{"compound": "Ti-Co-Al compound TiCo2Al", "space_group": "P4/mmm", "system": "+1% (001) biaxial strain", "method": "DFT (PBE)", "remark": "doubtful", "electronic DOS in a window of about ±0.2 eV centered on the Fermi energy [states/eV per atom]": 0.610, "DOS spin polarization near EF [%]": 34.86}